Computed values

Crystal  Space group  System  Method  Remark  Result
In2Ga2SSe3  Pm, No. 6  neutral Ga monovacancy (next to 1 Ga, 2 S and 1 Se), supercell size: 32 atoms  rVV10  doubtful  net spin magnetisation per cell 0.161 Bohr magnetons; maximum local spin moment 0.027 Bohr magnetons
chalcopyrite AgGaSe2  -  Cd at the Ga position, 1-in-10 replacement  r²SCAN  -  a-axis lattice constant 6.012 angstrom; unit-cell parameter c 11.12 angstrom; average bond length at the dopant site (4 nearest neighbors) 2.622 angstrom; ΔV/V (per-atom volumes) 0.960 %
NbGeTe4  Cmc2_1, No. 36  ultrathin sheet, 2 monolayers  HSE12s  -  density of states N(E) averaged over approximately EF ± 0.2 eV 0.314 states/eV per atom
Zr10Ga3Sb3  P-62m, No. 189  neutral Ga monovacancy, supercell size: 32 atoms  HSE06  -  density of states N(E) averaged over approximately EF ± 0.4 eV 0.535 states/eV per atom
Pd2AuSn4 (10-11)  R-3m, No. 166  7.5 Å slab  r²SCAN  -  vacuum work function 4.35 eV
LuPb2  I4/mmm  (101) surface, 10.9 Å film  r²SCAN+rVV10+SOC  doubtful  density of states N(E) averaged over approximately EF ± 0.2 eV 0.833 states/eV per atom
Ca3LaNi8  R3m, No. 160  neutral Ca monovacancy (next to 4 Ca and 12 Ni), supercell size: 36 atoms  optPBE-vdW  -  density of states N(E) averaged over approximately EF ± 0.4 eV 0.799 states/eV per atom
BaOsF6  R-3  (11-20) surface, 3.7 Å film  r²SCAN+D3(BJ)-ATM  -  EA 4.51 eV
orthorhombic Co2Si  -  -  HSE06  doubtful: the cells may be in different spin or electronic states, so their differences needn't come from the stated change  net spin moment 0.61 μ_B/atom
Ru7Rh5  P-6m2, No. 187  -  r²SCAN-L  -  density of states N(E) averaged over approximately EF ± 0.4 eV 1.124 states/eV per atom
Nb2CN  Cmc2_1, No. 36  -  PBEsol+DMFT  -  maximum PM-phase persistent d-shell moment 0.073 Bohr magnetons; max. instantaneous d moment 1.629 Bohr magnetons; mass enhancement factor 1.088
PtAuBi2  R-3m, No. 166  neutral Bi monovacancy, supercell size: 28 atoms  r²SCAN  -  density of states N(E) averaged over approximately EF ± 0.4 eV 0.472 states/eV per atom